{"formula": "KBa2PaO5", "sg": "Immm", "xc": "r2SCAN+SOC", "spin splitting of the valence band [meV]": 0.00, "spin-splitting coefficient αVB [eV Å]": 0.00, "conduction-band spin splitting [meV]": 0.00, "conduction-band spin-splitting coefficient α [eV Å]": 0.00}
{"formula": "Au1 Fr1", "sg": "No. 221", "xc": "r2SCAN+SOC", "spin splitting of the valence band [meV]": 0.00, "spin-splitting coefficient αVB [eV Å]": 0.00, "conduction-band spin splitting [meV]": 0.00, "conduction-band spin-splitting coefficient α [eV Å]": 0.00}
{"formula": "B1 H1 N2 Sr2", "sg": "No. 62", "xc": "r2SCAN+SOC", "spin splitting of the valence band [meV]": 0.00, "spin-splitting coefficient αVB [eV Å]": 0.00, "conduction-band spin splitting [meV]": 0.00, "conduction-band spin-splitting coefficient α [eV Å]": 0.00}
{"formula": "Li4CuNBr2", "sg": "Immm", "xc": "r2SCAN+SOC", "spin splitting of the valence band [meV]": 0.00, "spin-splitting coefficient αVB [eV Å]": 0.00, "conduction-band spin splitting [meV]": 0.00, "conduction-band spin-splitting coefficient α [eV Å]": 0.00}